First-principles data

[r2SCANh] In₂TiO₅ (indium titanate) (Pnma, no. 62): heat of formation = -2.42 eV atom⁻¹
[r²SCAN] Na₄SnS₄ (sodium tetrathiostannate) (P4̄2₁c, no. 114): heat of formation = -1.15 eV atom⁻¹
[r²SCAN] CuPtPd (P2/m, no. 10): shear modulus μ = 71 GPa, Young's modulus = 192 GPa
[G0W0 from r2SCAN] LiInF4 (Pbcn): computed E_g^QP (G₀W₀) = 8.90 eV
[PBE] HfSiSe (hafnium silicon selenide) (P4/nmm, no. 129): heat of formation = -0.99 eV atom⁻¹
[rev-vdW-DF2] SmSI-type hafnium nitride chloride: ρ_calc = 7.39 g/cm^3, energy above the convex hull of competing phases = -147 meV/atom
[VASP (PBEsol with hybrid band edges)] CuAlS₂ with Be impurities at 10^18.6 cm⁻³, obtained under growth conditions of T = 450 °C, anion share 0.8 and Cu share 0.5: common logarithm of the number of holes per cubic centimeter = 10.70, log10 of the compensating charge density in cm⁻³ = 18.31, supersaturation Δμ = 0.00672 eV
[our DFT code (PBEsol)] In2O3: In2O3 with 1 Ga, 1 Sn and 1 H added, and 2 In and 1 O removed, in charge state +2, structure c10f62: energy relative to the initial configuration = -1.04 eV
[HSE06] MgAlBO4 (Pnma): computed band-gap energy = 8.31 eV
[r2SCAN+D4] wurtzite zinc telluride (P6₃mc, no. 186): net spin moment = 0.00 μB/atom
[r2SCAN+rVV10] YHSe (001) surface (P4/nmm, no. 129): IP = 5.85 eV
[r²SCAN] Al₃GaO₆ (Pna2₁, no. 33): net spin moment = 0.00 μB/atom